InGaZnO4 with an amorphous structure, O atom (bonded to 1 In, 1 Ga and 2 Zn; 3.21 Å from the defect) at an O vacancy with one H 2.3 Å away (charge -1; as H on metal; the missing O was bonded to 1 In and 2 Ga; the metals nearest to the vacant site are Ga at 1.5 Å, Zn at 1.6 Å, Zn at 2.3 Å, Ga at 2.5 Å and Ga at 3.0 Å) by r2SCAN (remark: not checked against measurements; a learned potential made the glass; metals trap two of the electrons, and in HSE06 such forms are almost never as stable as charge +1; without the cell's charged background, about 0.2 eV higher per unit of positive charge; with the core hole its sign may differ) -> initial-state O 1s binding-energy shift (relative to its element's mean in the defect-free film) 0.03 eV, initial-state O 1s binding-energy shift (relative to the same atom without the defect) -0.14 eV
(101) surface of α-cristobalite SiO2 with 4.9 Q³ silanols/nm², band of the Sn-O stretch of OH bonded to Sn (one mode per cell) at the reacting site after the step Sn-O-H* + HfCl4 → Sn-O-HfCl3* + HCl (earlier: SnCl4 binds at O-H and loses Cl as HCl, then H2O replaces the grafted group's Cl with OH, releasing HCl (three times)), 1.6 nm² supercell by rev-vdW-DF2 (remark: the product may have lower forms) -> mean length of the stretching bonds 1.973 Å
β-silicon nitride [P63/m], hydrogen-aluminum pair (H_i–Al_Si), spin-polarized, total moment 0 μB at charge state 0 and 1 μB at charge state -1, not the lowest-energy structure but a metastable one at charge state 0 by r2SCAN (remark: a lower electronic state was found; one charge is never the lowest (negative U); one vibration describes it poorly; such barriers missed their lab check, and real ones can be far lower) -> classical capture barrier from the configuration-coordinate curves (hole capture at charge -1) 0.03 eV
sinoite (disilicon dinitride oxide), phosphorus-carbon pair (P_Si–C_N), charge +1, spin 1/2, about C1 symmetry, nucleus: O with 2 Si at 1.61 to 1.63 Å, 2.79 Å from the atom with the most spin by HSE06 -> principal ¹⁷O hyperfine value (smallest in size) 2.02 MHz, principal ¹⁷O hyperfine value (middle in size) 2.12 MHz, principal ¹⁷O hyperfine value (largest in size) -5.84 MHz, core-polarization part of the isotropic ¹⁷O hyperfine coupling 1.96 MHz
CH2CCHC* → CH2C* + CHC* on Ir(111) precovered with 3.9 N atoms/nm², 1.03 nm² surface supercell by rev-vdW-DF2 (remark: this method missed its lab check on clean surfaces' barriers) -> activation barrier from the adsorbed reactant 1.46 eV, reverse activation barrier from the separately adsorbed products 1.01 eV, energy of the transition state less that on the clean surface, both relative to the gas 0.83 eV
bare Al(111) surface, C atom (bonded to 3 H and N; one of 6 alike) of intact adsorbed HfCp(NMe2)3, adsorption density 0.91 nm⁻² by r2SCAN+rVV10 -> shortest bond length C-H 1.09 Å, longest bond length C-H 1.10 Å, bond length C-N 1.45 Å, height above the adsorbate-free surface's top heavy atom 6.8 Å
bare RuAl(110), ordered monolayer of the amine C6H7N (R-NH2 → RNH2*, R = phenyl) by rev-vdW-DF2 (remark: not checked against measurements; r2SCAN+rVV10's magnetism here may be an artefact; a small difference, which magnifies errors; at one density or more, a ring has leant over, and binds through its carbons) -> reaction energy per added molecule (on going from 3.19 to 3.99 per nm², negative if favourable) 0.3 eV
silicon, native silicon interstitial, spin-polarized, total moment 1 μB at charge state +1 and 0 μB at charge state 0, not the lowest-energy structure but a metastable one at charge state +1 by HSE06 (remark: one charge is never the lowest (negative U); such energies were too low in their lab check) -> vertical emission energy if radiative (electron capture at charge +1) 0.33 eV, vertical photoionization energy (electron release from charge 0) 1.11 eV, vertical photoionization energy (hole release from charge +1) 0.80 eV
monoclinic HfO2 [P21/c], Nb on Hf's site next to Sn on Hf's site, charge -2, spin 1/2, about C1 symmetry by DD-PBE0 on HSE06 geometries -> net spin on all the Hf atoms 0.04 electrons, net spin on all the Nb atoms 0.76 electrons, net spin on all the O atoms 0.20 electrons, net spin on all the Sn atoms 0.00 electrons
interstitial oxygen in amorphous indium gallium zinc oxide (In:Ga:Zn = 2:1:3) by HISS (remark: a learned potential made the glass; not checked against measurements; it may sooner change its charge at most sites; a lower hop is often missed) -> standard deviation over sites of the lowest single-hop barrier (charge 0, the O-O bond passes to another pair of O) 0.20 eV
the first transition state in the aqueous oxidation of the Si-C bond of Si(OH)2F-CH2SiH3 (a cluster model of SiC or SiCO) by H2SO5, 3 further explicit waters, etchant at 1 mol/L, its parts already together, multistep oxidation; at this point: Si-O forms and H transfer by ωB97M-V/SMD//B3LYP-D4 -> Si-C Wiberg bond order (bond to the leaving group) 0.77, intrinsic atomic orbital charge on the central Si 1.84 e, intrinsic atomic orbital charge on the leaving C -1.12 e, Si-O Wiberg bond order (forming bond) 0.31
α-alumina [R-3c], mercury-for-aluminum substitution, total spin moment of 1 μB in the +2 charge state and 2 μB in the +1 charge state by HISS (remark: such values missed their lab check) -> relaxation energy (charge +2, from the geometry of charge +1) 1.07 eV, Huang Rhys factor (charge +2, from the geometry of charge +1) 17, effective phonon energy (charge +2, along the +2/+1 configuration coordinate) 49 meV, relaxation energy (charge +1, from the geometry of charge +2) 1.32 eV, Huang Rhys factor (charge +1, from the geometry of charge +2) 22, effective phonon energy (charge +1, along the +2/+1 configuration coordinate) 49 meV
zb-Al0.67Sc0.33N:Ca,Ti with Ca on 4.17% and Ti on 4.17% of cation sites, no applied stress, one SQS realization with cell contents Al28Sc16Ti2Ca2N48 by HSE06 on r2SCAN+rVV10 geometries (remark: this method missed its lab check) -> calculated band gap (counting any defect levels) 3.47 eV
monoclinic ZrO2 [P21/c], Ge on Zr's site next to interstitial O, charge +1, spin 1/2, about C1 symmetry, nucleus: Zr with 8 O at 2.07 to 2.83 Å, 2.21 Å from the atom with the most spin by DD-PBE0 on HSE06 geometries -> quadrupole coupling eQVzz/h of ⁹¹Zr 28.5 MHz, net spin on the atom (in its Voronoi cell) -0.001 electrons
AlH3(N(CH3)3) adsorbate on the Al,Rh-terminated RhAl(110) slab bearing 3.0 preadsorbed PF3 per nm², 1.01 nm² surface supercell by rev-vdW-DF2 (remark: this method missed its lab check on clean surfaces; it may split as it lands) -> change in adsorption energy from the clean surface (positive if weaker) 0.15 eV
rutile TiO2 [P42/mnm], Os on Ti's site, net spin 2 μB at charge +2 and 3 μB at charge +1 by r2SCAN (remark: depends on the cell's size; the host also self-traps holes; from an extrapolated curve; such barriers missed their lab check, and real ones can be far lower) -> classical capture barrier from the configuration-coordinate curves (hole capture at charge +1) 0.02 eV
polar o-Hf0.25Zr0.75O2 with 3.12% of the cations replaced by Ti, no applied stress, one quasirandom Zr24Hf7TiO64 supercell, single-domain homogeneous reversal by way of the T phase (P4_2/nmc) by HSE06 on r2SCAN+rVV10 geometries (remark: not checked against measurements) -> switching barrier 43.1 meV per formula unit
GaAl3P4 [P-43m], interstitial Co, an ordered alloy by r2SCAN (remark: a lower state may be missing) -> unpaired electrons (charge +1) 2, unpaired electrons (charge 0) 1, unpaired electrons (charge -1) 0.0, local moment on the Co atom (charge +1, in its PAW sphere) 1.77 μB, local moment on the Co atom (charge 0, in its PAW sphere) 1.10 μB
the aqueous cleavage of the Si-O bond of SiF3-OSi(OH)3 (a cluster model of SiO2) by acid hydrolysis with H3O⁺, no further explicit waters, etchant at 1 mol/L, associative path by LC-ωPBE-D3(BJ)/SMD//B3LYP-D4 (remark: this method missed its lab check; the change with temperature is unreliable; with so few waters the barrier may be far off) -> log10 of the Eyring rate per bond in s⁻¹ (80 °C, 1 mol/L of etchant) -4.9, log10 of the Eyring rate per bond in s⁻¹ (160 °C, 1 mol/L of etchant) -2.7
gaseous TeCl(NH2), name: amidochlorotellurium by binary-encounter-Bethe (BEB) theory on G0W0 levels//ωB97X-D3(BJ) (remark: not checked against measurements) -> total electron-impact ionization cross section at 10 eV 0.454 Å², total electron-impact ionization cross section at 12 eV 1.20 Å², total electron-impact ionization cross section at 15 eV 3.04 Å², total electron-impact ionization cross section at 20 eV 5.77 Å², total electron-impact ionization cross section at 30 eV 9.22 Å², total electron-impact ionization cross section at 50 eV 11.5 Å²
WCl5 adsorbed on the silicon-terminated (112) face of tetragonal WSi2 already covered with 5.6 iodine atoms per square nanometer, 1.24 nm² surface supercell by rev-vdW-DF2 (remark: the layer has a lower arrangement that the search missed; may include a further rebuilding of the surface; a rough estimate, and no saddle; the path's top lies elsewhere) -> energy to press the molecule through the layer, relative to the gas 0.50 eV
reaction Ni(EtCp)2* + H* → Ni(EtCp)* + EtCpH* on Ni/Si-terminated NiSi(111) precovered with 2.6 H per nm², 1.54 nm² cell, EtCpH: 1-ethylcyclopentadiene by harmonic transition-state theory on optB88-vdW//rev-vdW-DF2 (remark: the same calculation in rev-vdW-DF2 missed its lab check on clean surfaces' barriers; the layer rearranges into a higher form than its reference, and a lower one may exist; the barrier may be too low, as DFT didn't follow the whole path; DFT didn't follow the whole path; the saddle is mainly another motion than the bond's breaking; may be too fast, as any rise to the separated fragments isn't counted) -> log10 of the forward rate constant in s⁻¹ (200 °C, per site at unit coverages) 1.0, log10 of the forward rate constant in s⁻¹ (300 °C, per site at unit coverages) 3.2, log10 of the forward rate constant in s⁻¹ (400 °C, per site at unit coverages) 4.7
short-circuited TiN(111)/Hf0.5Zr0.5O2(001)/TiN(111) capacitor with a polar Pca2_1 film and Ti-terminated electrodes, 8 cation planes thick, ordered alloy, rock-salt TiN strained to fit the film, abrupt single-domain model, polarization counted from cubic fluorite, with Nb in place of all the outermost cations and 1/2 O added for each outermost cation at its top interface, polarized toward the top interface by RPBE on r2SCAN+rVV10 geometries (remark: the same calculation in HSE06 missed its lab check) -> electron barrier (interface that the polarization points away from) 0.86 eV, electron barrier (interface that the polarization points toward) 1.20 eV, hole barrier (interface that the polarization points away from) 3.30 eV, hole barrier (interface that the polarization points toward) 2.97 eV
V_Ga near the Al2SiO5/(0001)-oriented GaN interface, interface 2: N-polar GaN(000-1) against Al2SiO5, site 4.1 Å into GaN with 4 N neighbours by HISS (remark: one site in one model; the same calculation in HSE06 missed its lab check) -> effective correlation energy U (charge 0) 0.57 eV, effective correlation energy U (charge -1) 0.41 eV
interstitial-type O defect near the boundary of non-crystalline HfO2 on non-crystalline Al2O3, 1.9 Å into the amorphous Al2O3 from interface 1, bonded to 1 Al + 2 Hf at charge +2, bonded to 2 Al + 1 Hf at charge -2, Fermi level at the VBM of amorphous HfO2, against O2 molecules by r2SCAN (remark: one site in one model; not checked against measurements) -> formation energy (charge 0) 0.27 eV
the reaction SiH2Cl2* → SiHCl2* + H* on Si-terminated CoSi2(111) precovered with 1.3 iPr-amd per nm², 1.49 nm² cell, iPr-amd: N,N'-diisopropylacetamidinate by RPBE//rev-vdW-DF2 (remark: the clean surface's cell may differ in width; the clean surface's value is doubtful; it binds differently on the clean surface) -> energy of the transition state less that on the clean surface, both relative to the gas 1.39 eV
clean Si0.75Ge0.25(001)-2×1, band of the rock of AsH2 bonded to Si (one mode per cell) at the reacting site after the step AsH3(g) → AsH2* + H* (at the two atoms of one dimer (bare Si and bare Si)), 2.4 nm² cell by PBEsol (remark: the product may have lower forms) -> harmonic wavenumber 603 cm-1
bare hexagonal La2O3(0001), etch step CHF3(g) → CHF2 (on 1 La and 1 O) + F (on 3 La), with the surface's La-O formed (CHF3 breaking its C-F bond), 1.20 nm² supercell by HSE06-D3(BJ)//r2SCAN+rVV10 -> calculated gap of the thin slab with its surface states (before the step) 5.38 eV, highest occupied level of the slab (before the step, relative to vacuum) -6.45 eV, lowest unoccupied level of the slab (before the step, relative to vacuum) -1.07 eV, calculated gap of the thin slab with its surface states (at the transition state) 3.77 eV, calculated gap of the thin slab with its surface states (with the products adsorbed) 5.23 eV
gaseous ZrCl(NMe2), name: chloro(dimethylamido)zirconium by G0W0@ωB97X-D3(BJ)//ωB97X-D3(BJ) (remark: not checked against measurements; a ground state's spin is unsure) -> binding energy of occupied level 7 (counted from the highest, with levels of like energy grouped) 12.0 eV, binding energy of occupied level 8 (counted from the highest, with levels of like energy grouped) 13.6 eV, binding energy of occupied level 9 (counted from the highest, with levels of like energy grouped) 14.3 eV, binding energy of occupied level 10 (counted from the highest, with levels of like energy grouped) 15.5 eV, binding energy of occupied level 11 (counted from the highest, with levels of like energy grouped) 16.0 eV, binding energy of occupied level 12 (counted from the highest, with levels of like energy grouped) 20.3 eV
Al(dmap)(CH3) adsorbed on Al-terminated θ-CuAl2(001) precovered with 3.3 dmap per nm², 1.83 nm² cell, dmap: 1-dimethylamino-2-propoxide by RPBE//rev-vdW-DF2 (remark: the same calculation in rev-vdW-DF2 missed its lab check on clean surfaces) -> formation energy (against Al(s), CH4(g), H2O(g), NH3(g) and H2(g)) 7.13 eV
otherwise clean (10-10) surface of GaN subjected to +1.5% strain in the surface plane, reaction CH3* + H* → CH4(g) (recombinative desorption) at two bonded surface atoms (Ga-CH3 and N-H), surface cell area 1.35 nm² by rev-vdW-DF2//r2SCAN+rVV10 (remark: r2SCAN+rVV10 missed its lab check on barriers) -> activation barrier 2.30 eV, reverse barrier (from the adsorbed products) 1.03 eV
In-Ga-O in the amorphous phase (In:Ga at. ratio 2:1), O atom (bonded to 4 In; 2.81 Å from the defect) at interstitial H (charge +1; as a hydroxyl; nearest metals In at 2.5 Å, In at 2.6 Å, Ga at 2.6 Å, In at 3.0 Å and In at 3.3 Å) by r2SCAN (remark: not checked against measurements; a learned potential made the glass; without the cell's charged background, about 0.2 eV higher per unit of positive charge; with the core hole its sign may differ) -> initial-state O 1s binding-energy shift (relative to its element's mean in the defect-free film) 0.01 eV, initial-state O 1s binding-energy shift (relative to the same atom without the defect) -0.04 eV